crystal & case & theory & remark & E(Mo_Ir + V_Ir pair) − E(most stable Mo state there) [eV] \\
\hline
molybdenum diffusion along the coincidence-site-lattice interface between iridium (111) and titanium-terminated TiN(111) & 16:13 lattice match, 13.9° rotation, strains of 0.8% and 0.8% in TiN & PBEsol & the same calculation in r2SCAN missed its lab check; an idealized interface; metastable, as the host can rebuild around the defect & 1.51 \\